We ran r2SCAN+rVV10 on the ligand transfer F* + B(CH3)3 → CH3* + BF(CH3)2, which hands CH3 to the added Al atom (originally bonded to 5 F) on defective α-AlF3(01-12) surface with one AlF3 added as an ad-unit (surface unit cell of 1.92 nm²) (remark: the saddle covers only a later part of the step) and found that its Bader charge of the reacting Al atom at the transition state is 2.59 e, its Bader charge of the reacting F atom at the transition state is -0.90 e, its Bader charge of the reacting B atom at the transition state is 2.11 e and its Bader charge of the reacting C atom at the transition state is -0.80 e. When the reaction GaCl(g) + H* → GaHCl* (insertion in a surface bond) at a surface Al atom on H-covered AlN(0001) (H on three top atoms in four, 1.00 nm² cell) is calculated with r2SCAN+rVV10 (remark: other bonds change too), the Bader charge of the reacting Al atom at the transition state is 1.87 e, the Bader charge of the reacting H atom at the transition state is -0.23 e and the Bader charge of the reacting Ga atom at the transition state is 0.71 e.